r2SCAN+rVV10 predicts that Zr<sub>3</sub>C<sub>2</sub> in No. 166 has a shear modulus of 70 GPa and a Young's modulus of 181 GPa. r2SCAN gives Al<sub>2</sub>Cu<sub>2</sub>TeS<sub>3</sub> in No. 5 a shear modulus of 35 GPa and a Young's modulus of 90 GPa. r2SCAN gives Au<sub>3</sub>Ag<sub>4</sub> in No. 71 a shear modulus of 30 GPa and a Young's modulus of 82 GPa. r2SCAN predicts that sulvanite Cu3NbS4 in P-43m has a shear modulus of 28 GPa and a Young's modulus of 68 GPa. r2SCAN gives In<sub>2</sub>O<sub>5</sub>P in No. 2 a shear modulus of 52 GPa and a Young's modulus of 133 GPa. r2SCAN predicts that Li2TeO4 in P4122 has a shear modulus of 46 GPa and a Young's modulus of 115 GPa. r2SCAN predicts that CaBi2Te4 in R-3m has a shear modulus of 14 GPa and a Young's modulus of 34 GPa. r2SCAN gives InNi<sub>3</sub> in No. 221 a shear modulus of 77 GPa and a Young's modulus of 201 GPa.